First-principles data

According to PBEsol, Ti₃Mo₄ (space group #139) (pressure: 2.5 GPa) has a volume per atom of 15.3 Å³ per atom.

At the PBEsol level, Co₄Pd₃Ni₃ (space group #156) (under uniaxial strain of +2% in the [112̄0] direction) shows a volume per atom of 12.0 Å³ per atom.

According to SCAN+rVV10, ZrTe5 (space group Cmcm) (-3% biaxial strain in the (001) plane) has a volume per atom of 32.1 Å³ per atom.

According to r2SCAN, VGaO₃ (space group #194) has a volume per atom of 10.4 Å³ per atom.